r²SCAN+rVV10 predicts that a (100)-oriented WRuNi2 surface in I-4m2 (5.5 Å thick) has a vacuum work function of 4.8 eV.

r2SCAN gives a P substitutional on As in Ag2VAsO6 in P-1 (1 out of 4) a ΔE_sub of -3.9 eV.

BEEF-vdW predicts that Sr4TiRuO8 in Cmmm (remark: doubtful: it includes the strain energy of another functional's geometry) has a formation energy of -2.7 eV atom⁻¹.

HSE06 gives an Ag substitutional on Rh (site 5 of 7) in RhCo in P3m1 (14.3% Ag doping) a D(E) averaged from about 0.4 eV below to about 0.4 eV above EF of 0.440 states/eV per atom, a spin polarisation near the Fermi level of -34.04 %, a total spin moment per cell of 21.86 Bohr magnetons and a maximum atom-resolved spin moment of 2.430 Bohr magnetons.

HSE06+D3 predicts that PH4Br in P4/nmm has a cell length a of 6.004 angstrom, a cell length c of 4.355 angstrom, a D_calc of 2.431 g cm⁻³, a mean distance to the closest neighbouring atom of 1.605 angstrom and an average layer-to-layer distance of 4.355 angstrom. In experiments on it, a = 6.042, c = 4.378 Å (tetragonal) and the density is 2.38 g/cm³.

OFR2 predicts that ZnNi2Se4 in I41/amd has a D(E) averaged from about 0.4 eV below to about 0.4 eV above EF of 0.632 states/eV per atom.

r2SCAN gives a neutral Sc antisite on the Zn site (site 1 of 2) in Sc4Zn3Al in R-3m (32 atoms/cell) an average outward displacement of the defect's nearest neighbors of 0.128 angstrom and a maximum displacement of a host atom from its unrelaxed position of 0.187 angstrom.

GAM predicts that a (101)-oriented SrB2C2 surface in I4/mcm (8.9 Å thick) has a calculated band gap of 0.5 eV.